amorphous In-Ga-Zn oxide (In:Ga:Zn = 2:2:1), Zn atom (bonded to 5 O at 1.93 to 2.21 Å), defect-free, quenched sample 4 | LAK on r2SCAN geometries (remark: such values missed their lab check; a learned potential made the glass) | ⁶⁷Zn quadrupole coupling constant (C_Q) -19.5 MHz
Ruddlesden-Popper phase Sr2SnO4, cell relaxed at zero pressure | GGA-PBEsol (remark: not checked against measurements) | energy relative to 1 perovskite SrSnO3 + 1 rock-salt SrO -136.1 meV per formula unit
β-Si3N4(0001) with 6.0 NH2 and 6.0 NH per nm², C atom (bonded to 3 H and C; one of 8 alike) of intact adsorbed Hf(OiPr)4, coverage 0.67 per nm² | r2SCAN ΔSCF on r2SCAN+rVV10 geometries (remark: its lab check passed, but had no case like this) | binding energy E_b of the carbon 1s level with respect to the vacuum level of the surface without adsorbates (calibrated to one measured line) 289.19 eV
freestanding (010)-oriented nonpolar Pbcn Hf0.5Zr0.5O2 thin film with a thickness of 6 cation layers, hkl relative to a 4.9 Å × 5.7 Å × 5.2 Å cell, alternating Hf and Zr cation planes, each surface covered with 1 H2O per 26 Å² cell | r2SCAN+rVV10 (remark: not checked against measurements; it may have no barrier to the lower form; sensitive to the arrangement of H; only metastable) | average bond length in cation layer 1 from the surface with the higher vacuum level 2.058 Å | average bond length in cation layer 2 from the surface with the higher vacuum level 2.090 Å | average bond length in cation layer 3 from the surface with the higher vacuum level 2.089 Å | average bond length in cation layer 4 from the surface with the higher vacuum level 2.089 Å | average bond length in cation layer 5 from the surface with the higher vacuum level 2.088 Å | average bond length in cation layer 6 from the surface with the higher vacuum level 2.047 Å
Ce-alloyed polar Pca2₁ HfO2 with Ce on 6.25% of cation sites, epitaxially strained to the (001) plane of the polar phase at -1% biaxial strain, in its own lowest-energy orientation, single Hf30Ce2O64 SQS | GGA-PBEsol (remark: not checked against measurements) | smallest pseudocubic lattice constant 4.995 Å | b_pc (a_pc ≤ b_pc ≤ c_pc) 5.106 Å | length of the longest pseudocubic cell edge 5.195 Å
dissociation of adsorbed CHC(CF3)O into adsorbed CC(CF3)O and H on Ir(111) | RPBE//rev-vdW-DF2 (remark: not checked against measurements) | reaction energy E_rxn, non-interacting separate adsorbates 0.34 eV
amorphous In2O3, reaction In-O + HF → In-F + H-O of one molecule with one In-O bond, at one 2.08 Å bond picked for a low transition state, with the attacked In bonded to 5 O, and the leaving O to 3 In at angles of 118° and 119° to the bond, in the product | r2SCAN+rVV10 (remark: a learned potential made the glass; other bonds change too; the molecule falls apart with no barrier; the attacked bond doesn't fully break) | net charge on the attacked In by Bader partitioning 1.99 e | net atomic charge of the leaving O from Bader analysis -1.32 e | Bader effective charge of the F atom originating from the molecule -0.81 e | Bader charge q(H) of the transferred atom 0.64 e
tetragonal (P4mm) BaTiO3(001) sandwiched between short-circuited Pd(001) electrodes, 17 cation planes thick, ending in BaO, fcc Pd strained to fit the film, abrupt single-domain model | PBEsol on r2SCAN+rVV10 geometries (remark: not checked against measurements) | out-of-plane electric field E_film (negative if opposed to the polarization P) -0.8 MV/cm
sapphire (Al2O3), interstitial Cu atom (Cu(i)), charge 0, spin 1/2, about C1 symmetry, nucleus: Al with 5 O at 1.79 to 2.21 Å and 1 Cu at 2.12 Å, with the most spin | PBEsol on HSE06 geometries (remark: this charge is never the stable one; the isotropic part lacks core polarization) | a_iso(²⁷Al) 830 MHz | axial hyperfine coupling constant b of ²⁷Al with A∥ = a + 2b 19.8 MHz
the reaction Co(CO)3(NO)* → Co(CO)3* + NO* on Si-terminated CoSi2(111) precovered with 16.1 Si per nm², 1.12 nm² cell | rev-vdW-DF2 (remark: this method missed its lab check on clean surfaces' barriers) | forward activation barrier from the adsorbed reactant 0.99 eV | reverse activation barrier from the separately adsorbed products 0.64 eV | E_TS − E(gas-phase reactant) 0.22 eV
Ru atom dissolved interstitially in amorphous HfSiO4, net charge +2, mean of the cells | PBEsol on r2SCAN geometries (remark: not checked against measurements; a learned potential made the glass) | diffusion barrier for 10 Å of travel starting at the global-minimum site 1.79 eV
vacuum-separated ZrO2 (011) slab containing 8 cation planes and constructed from the non-centrosymmetric orthorhombic structure (space group Pca2_1), P along c, adsorption of 1 OH⁻ on the P+ surface and 1 H⁺ on the P− surface per 38 Å² | r2SCAN+rVV10 (remark: not checked against measurements) | effective coordination number CN_eff for cation plane 1, starting from the surface with positive polarization charge 5.6 | effective coordination number CN_eff for cation plane 2, starting from the surface with positive polarization charge 6.5 | effective coordination number CN_eff for cation plane 3, starting from the surface with positive polarization charge 6.8 | effective coordination number CN_eff for cation plane 4, starting from the surface with positive polarization charge 6.7 | effective coordination number CN_eff for cation plane 5, starting from the surface with positive polarization charge 6.7 | effective coordination number CN_eff for cation plane 6, starting from the surface with positive polarization charge 6.7
the reaction SiF4* → SiF3* + F* on Si-terminated NbSi2(10-12) | RPBE//rev-vdW-DF2 | forward activation barrier from the adsorbed reactant 0.88 eV | E_TS − E(gas-phase reactant) 0.96 eV
AlCl4 adsorbed on Al/Rh-terminated RhAl(110) | RPBE//rev-vdW-DF2 (remark: the same calculation in rev-vdW-DF2 missed its lab check; some starts fell apart, so it may be short-lived) | formation energy relative to Al(s), HCl(g) and H2(g) -4.34 eV
Si-I, interstitial Sc atom (Sc(i)), charge +1, spin 1, about C3v symmetry, nucleus: Si with 4 Si at 2.32 to 2.49 Å and 1 Sc at 2.51 Å, 2.51 Å from the atom with the most spin, mean of 3 alike | PBEsol on HSE06 geometries (remark: the ground state is unsure) | net spin within the atom's Voronoi cell 0.042 electrons
Al(CH3CH(CH2)CH3)3* + TiI4* → Al(CH3CH(CH2)CH3)3I* + TiI3* on the Al-terminated γ-TiAl(110) surface | harmonic transition-state theory on RPBE//rev-vdW-DF2 (remark: may include the slab's own magnetism; the program warned about an electronic state; close to its periodic image, so may depend on the cell's size; only an estimate, as no saddle converged) | base-10 logarithm of the per-site reverse rate constant in s⁻¹ at 300 °C and unit coverages 0.2
Co–Xe pair (neutral atoms, isolated), lowest-energy electronic state found | scalar-relativistic r2SCAN | energy separation of the two lowest-lying electronic configurations found at an internuclear distance of 1.4 Å 0.17 eV | energy separation of the two lowest-lying electronic configurations found at an internuclear distance of 1.5 Å 0.43 eV | energy separation of the two lowest-lying electronic configurations found at an internuclear distance of 1.6 Å 0.58 eV | energy separation of the two lowest-lying electronic configurations found at an internuclear distance of 1.8 Å 0.64 eV | energy separation of the two lowest-lying electronic configurations found at an internuclear distance of 2 Å 0.20 eV | energy separation of the two lowest-lying electronic configurations found at an internuclear distance of 2.2 Å 0.06 eV
3C-SiC (#216), interstitial F atom (F(i)), charge state +1, free-carrier scattering neglected, defect concentration 1 × 10²⁰ cm⁻³ | r2SCAN + T-matrix and Boltzmann transport (remark: this method missed its lab check on dopants that give free carriers; the defect's scattering is probably a little low; may not be converged in the phonon mesh; rough, as an atom is too loosely held to be harmonic) | lattice thermal conductivity at 300 K with a boundary scattering length of 20 nm 33.0 W/m·K | lattice thermal conductivity at 300 K with a boundary scattering length of 100 nm 81.2 W/m·K | lattice thermal conductivity at 300 K with a boundary scattering length of 1000 nm 156 W/m·K
pair of neutral In atoms in vacuum, lowest-energy state found, with respect to the isolated atoms | scalar-relativistic MP2 (remark: not checked against measurements) | potential energy of interaction with the atoms 0.9 Å apart 426.2 eV | potential energy of interaction with the atoms 1 Å apart 277.3 eV | potential energy of interaction with the atoms 1.1 Å apart 181.8 eV | potential energy of interaction with the atoms 1.2 Å apart 117.1 eV | potential energy of interaction with the atoms 1.3 Å apart 74.94 eV | potential energy of interaction with the atoms 1.4 Å apart 48.19 eV
the aqueous cleavage of the Si-O bond of Si(OH)3-OSiH3 (a cluster model of SiO2) by HCl, 3 further explicit waters, etchant at 1 mol/L, its parts already together, associative path | ωB97M-V/SMD//B3LYP-D4 (remark: this method missed its lab check; a structure keeps a stray imaginary mode) | ΔG of the adduct intermediate with respect to the separate reactants at 25 °C 77.2 kJ/mol
the reaction Mo(CH2CHCHCH2)3(g) + 6 HCHO(g) → Mo(s) + 6 C2H2(g) + 6 CO(g) + 9 H2(g) | r2SCAN+rVV10//rev-vdW-DF2 (remark: this method missed its lab check, putting depositions too far uphill) | electronic contribution to the reaction energy 16.75 eV | Gibbs free energy of reaction at 200 °C and 1 bar partial pressure of each gas 5.05 eV | Gibbs free energy of reaction at 300 °C and 1 bar partial pressure of each gas 3.06 eV | Gibbs free energy of reaction at 400 °C and 1 bar partial pressure of each gas 1.04 eV
wurtzite ZnO (#186), Ag-for-Zn substitution (Ag(Zn)), charge +1, spin 1, about Cs symmetry, nucleus: O with 3 Zn at 2.02 Å and 1 Ag at 2.13 Å, 2.13 Å from the atom with the most spin, mean of 2 alike | HSE | ¹⁷O Fermi contact term -26.1 MHz | ¹⁷O axial hyperfine parameter b with A∥ = a + 2b -31.7 MHz | oxygen-17 quadrupole coupling constant (QCC) -7.35 MHz | asymmetry of the EFG tensor 0.02 | net spin within the atom's Voronoi cell 0.402 electrons | site-projected net spin of s character (PAW sphere) 0.009 electrons
clean anatase TiO2(101) surface, Cl atom (bonded to Ti of the surface; one of 2 alike) of the adsorbed product of the step HfCl3* → HfCl2* + Cl* (earlier: HfCl4 dissociates at its bond to Cl), θ = 0.86 nm⁻² | r2SCAN on r2SCAN+rVV10 geometries (remark: the product may have lower forms) | ground-state Bader charge of Cl -0.51 e | final-state partial charge on Cl from Bader analysis, including the charge of the core hole 0.10 e | Bader electrons gained by the adsorbate upon core-hole creation (overestimates the charge transfer) 0.34
Si-terminated ZrSi2(021) surface with one Si atom at 0.4 Å depth replaced by F, axes c < a < b, F relaxes off the site | rev-vdW-DF2 (remark: this method missed its lab check on pure metals) | substitution energy of F for Si (F referenced to gas-phase HF minus ½ H2, Si to solid Si) -1.02 eV | segregation energy relative to the equivalent site 5.3 Å below the surface (negative if this site is favored) -2.68 eV